## quadruple perovskite BiCu3Cr4O12 (Im-3)
r2SCAN+U results
highest O NQR frequency: 0.466 MHz

## Ag5PTe6 (C2/m)
r2SCAN+rVV10 results
atomic volume: 24.1 Å³ per atom

## SrSi (Pnma)
r²SCAN results
mean Sr Bader volume: 21.5 Å³
mean Si Bader volume: 33.6 Å³

## Mg1 Pt9 Sb2 (P4/mmm)
r²SCAN results
elastic modulus c11: 269 GPa
elastic modulus c12: 179 GPa
elastic modulus c13: 178 GPa
elastic modulus c33: 245 GPa
elastic modulus c44: 62.9 GPa
elastic modulus c66: 69.4 GPa

## Br5 F1 Rb6 (C2/m)
r2SCAN+rVV10 results
energy separation ΔE to the next valence band: 0.00 eV

## Sc6MgPd5 (Immm)
r²SCAN results
imaginary dielectric function ε2 (interband only) at 0.5 eV: 93
imaginary dielectric function ε2 (interband only) at 0.75 eV: 36
imaginary dielectric function ε2 (interband only) at 1 eV: 20
imaginary dielectric function ε2 (interband only) at 1.25 eV: 11
imaginary dielectric function ε2 (interband only) at 1.5 eV: 9.1
imaginary dielectric function ε2 (interband only) at 2 eV: 7.1

## BaIn4Bi2 (P42/mnm)
r2SCAN+rVV10 results
elastic modulus c11: 44.6 GPa
elastic modulus c12: 32.5 GPa
elastic modulus c13: 33.2 GPa
elastic modulus c33: 53.5 GPa
elastic modulus c44: -0.4 GPa
elastic modulus c66: 14.9 GPa

## Cr1 Ga1 Te3 (Pnma)
r2SCAN+rVV10 results
absolute difference between majority- and minority-spin VBM energies: 0.12 eV
onset of opposite-spin states above the bottom of the conduction band: 0.56 eV

## SrFeF4 (I4/mcm)
r2SCAN+U results
net magnetization: 0.00 Bohr magnetons per atom

## Ba3 Bi1 Fe2 O8 (P-3m1)
r2SCAN+U results
computed dE_g^dir/d ln V: -2.14 eV
d ln M/d ln V: 0.03
bulk modulus (K): 85.0 GPa

## Ca1 K2 O8 Zr3 (R3m)
r²SCAN results
hull distance: 72 meV per atom
atomisation energy per atom: 6.31 eV/atom
theoretical density: 3.58 g/cm³

## Al4 In2 La3 (C2/m)
r²SCAN results
average interband ε₂ between 800 and 2500 nm: 17

## NiAs-type MoN (P6_3/mmc)
r²SCAN results
Mo 4d contribution to N(EF) in states per eV per Mo atom: 0.70
N 2p contribution to N(EF) in states per eV per N atom: 0.16

## Ba1 F1 Na1 Se1 (P4/nmm)
r2SCAN+rVV10 results
principal EFG component Vzz at the Na site: -0.61 ×10²¹ V/m²
sodium electric field gradient (EFG) asymmetry parameter: 0.00
absolute value of eQV_zz/h at the sodium nucleus: 1.54 MHz
highest Na NQR frequency: 0.768 MHz
principal EFG component Vzz at the Ba site: 6.97 ×10²¹ V/m²
barium electric field gradient (EFG) asymmetry parameter: 0.00

## Cu1 Eu1 Nd1 S3 (Pnma)
r²SCAN results
net moment μ_net not counting the neodymium 4f electrons: 0.00 μB per formula unit

## Hg3ZrSe2Cl6 (P21/c)
r2SCAN+rVV10 results
m*_DOS,h: 4.0 m0
effective density of states in the valence band at 300 K: 2e+20 cm⁻³
energy separation ΔE to the next valence band: 0.00 eV